DFT results

crystal	symmetry	case	experiment	functional	remark	result
Au2GaSn2 intermetallic	Cmc21	-2.4% uniaxial strain along [010]	-	DFT-HSE06	-	volume 24 Å³/atom
HfCoSi (hafnium cobalt silicide)	Pnma	-1.2% biaxial strain in the (001) plane	-	DFT-r2SCAN	-	density of states within about 0.4 eV of the Fermi level 0.640 states/eV per atom; energy relative to the unstrained cell 4.301 meV/atom; mean in-plane stress, positive in tension -3.932 GPa
C10H6Te2	P-1	-	-	rVV10	-	calculated band gap 1.8 eV
C16H4Cl4N4	P-1	-	-	r²SCAN+D3(BJ)-ATM	doubtful	mean electron effective mass 5.36 m_e
sulphuryl chloride	Fdd2	-	-	HSE06+D3(BJ)	-	calculated smallest direct gap 5.912 eV
Hf4InC3	P63/mmc	-	-	DFT-r2SCAN	-	lattice constant a 3.305 Å; lattice constant c 25.36 Å; density 11.97 g/cm³; mean distance to the nearest neighbour 2.361 Å
Ge2 Hf1 O8 Si1	P-1	P-1 order with 50% unlike pairs	-	DFT-HSE06	-	energy relative to the C2/m order with 67% unlike pairs 18.82 meV/atom
Fe3Pt2Pd3 intermetallic	P-4m2	+3% biaxial strain in the (001) plane	-	DFT-PBEsol	-	strain normal to the (001) plane -3.908 %
Fe3Mo	Pm-3n	on the lattice of CrFe3	-	DFT-r2SCAN	doubtful	density of states within about 0.2 eV of the Fermi level 0.263 states/eV per atom; spin polarisation near the Fermi level -57.50 %; shear modulus (Hill average) 102.1 GPa; Young's modulus (Hill average) 268.7 GPa; elastic constant C11 499.3 GPa; elastic constant C12 115.0 GPa
AgCu2BiSe4 (silver copper bismuth selenide)	I-42m	-	-	r²SCAN+D4	-	density of states within about 0.2 eV of the Fermi level 0.550 states/eV per atom
molybdenum diselenide	P-6m2	at 2 GPa	MoSe2 (P63/mmc): electron mass 0.8 m_e (monolayer)	DFT (LDA)	-	mean electron effective mass 0.52 m_e
Bi5P (bismuth phosphide)	-	freestanding sheet	-	WC	doubtful: it includes the strain energy of another functional's geometry	formation energy 0.2 eV/atom
Ir8Ni intermetallic	I4/mmm	+1% biaxial strain in the (110) plane	-	DFT-r2SCAN	-	density of states within about 0.2 eV of the Fermi level 1.094 states/eV per atom; energy relative to the unstrained cell 4.957 meV/atom; mean in-plane stress, positive in tension 5.659 GPa
Sn3As4	P-43m	at 1 GPa	-	DFT (LDA)	-	mean electron effective mass 0.24 m_e
C14H12N2S4	P-1	at 4 GPa	-	rVV10	-	lowest optical phonon at the zone centre (negative if imaginary) 71.16 cm⁻¹
europium oxybromide	P4/nmm	+2.4% uniaxial strain along [001]	-	r²SCAN+D3(BJ)	-	density of states within about 0.2 eV of the Fermi level 0.442 states/eV per atom; spin polarisation near the Fermi level 99.97 %; largest spin moment on one atom 5.934 μB; energy relative to the unstrained cell 0.340 meV/atom; uniaxial stress, positive in tension 0.407 GPa